Computed values

| crystal | symmetry | theory | remark | energy of mixing from SiGe and SiC in the F-43m structure [meV/atom] |
|---|---|---|---|---|
| CGeSi<sub>2</sub> | P-4m2 | DFT (PBEsol) | doubtful: the cell and its end members may not have kept one structure | 410.0 |
| Si4Ge3C | P-43m | r2SCAN meta-GGA | doubtful: it includes the strain energy of another functional's geometry | 285.0 |